Calculated properties

Q: What does G0W0@ωB97X-D3(BJ)//ωB97X-D3(BJ) give for gaseous SnCl2(NEt2) (name: dichloro(diethylamido)tin) (remark: not checked against measurements)?
A: The BE of occupied level 25 (levels counted from the highest, degeneracies grouped) is 23.7 eV, the BE of occupied level 26 (levels counted from the highest, degeneracies grouped) is 25.4 eV, the BE of occupied level 27 (levels counted from the highest, degeneracies grouped) is 28.7 eV and the BE of occupied level 28 (levels counted from the highest, degeneracies grouped) is 29.7 eV.

Task: estimate the G0W0@ωB97X-D3(BJ)//ωB97X-D3(BJ) result for gaseous FeCp(OH) (name: (cyclopentadienyl)(hydroxo)iron) (remark: not checked against measurements).
Answer: BE of occupied level 25 (levels counted from the highest, degeneracies grouped) 29.2 eV

Q: What does G0W0@ωB97X-D3(BJ)//ωB97X-D3(BJ) give for gaseous Mo(MeCp)2 (name: bis(methylcyclopentadienyl)molybdenum) (remark: not checked against measurements)?
A: The BE of occupied level 25 (levels counted from the highest, degeneracies grouped) is 26.6 eV.

Q: What does G0W0@ωB97X-D3(BJ)//ωB97X-D3(BJ) give for gaseous IrCp(CO)(py) (name: carbonyl(cyclopentadienyl)(pyridine)iridium) (remark: not checked against measurements)?
A: The BE of occupied level 25 (levels counted from the highest, degeneracies grouped) is 24.8 eV, the BE of occupied level 26 (levels counted from the highest, degeneracies grouped) is 25.9 eV, the BE of occupied level 27 (levels counted from the highest, degeneracies grouped) is 26.8 eV, the BE of occupied level 28 (levels counted from the highest, degeneracies grouped) is 29.8 eV and the BE of occupied level 29 (levels counted from the highest, degeneracies grouped) is 32.4 eV.